[PBEsol] single Ni adatom on θ-TaN(0001), with a full layer of NH in the places of the next N, before reaction with the surface (remark: the same calculation in r2SCAN+rVV10 missed its lab check; an idealized termination): binding energy relative to the free atom (positive = bound) = 3.28 eV
[r2SCAN+rVV10] a single Ni adatom on Ru(0001), unreacted with the surface (remark: this method missed its lab check): binding energy relative to the free atom (positive = bound) = 4.05 eV
[r2SCAN+rVV10] one Ir adatom on H/Si(100)-(2×1) with H–Si–Si–H dimers, any adsorbate–surface reaction included (remark: this method missed its lab check; it reacts with the surface, and a lower structure may well be missing): binding energy relative to the free atom (positive = bound) = 5.78 eV
[HSE06+D3(BJ)//r2SCAN+rVV10] single Ag adatom on α-cristobalite SiO2(101) with 4.9 F per nm², before reaction with the surface (remark: the same calculation in r2SCAN+rVV10 missed its lab check): binding energy relative to the free atom (positive = bound) = 0.25 eV
[PBEsol] isolated Cu adatom on clean β-Si3N4(0001), before reaction with the surface (remark: the same calculation in r2SCAN+rVV10 missed its lab check; the surface is metastable, as it has a lower form): binding energy relative to the free atom (positive = bound) = 3.60 eV
[PBEsol] a single Sn adatom on hydroxylated α-Al2O3(0001), with 15.3 bridging OH per nm², unreacted with the surface (remark: the same calculation in r2SCAN+rVV10 missed its lab check; the program warned about an electronic state): binding energy relative to the free atom (positive = bound) = 1.24 eV
[PBEsol] Ag adatom on Cu(111), before reaction with the surface (remark: the same calculation in r2SCAN+rVV10 missed its lab check): binding energy relative to the free atom (positive = bound) = 2.62 eV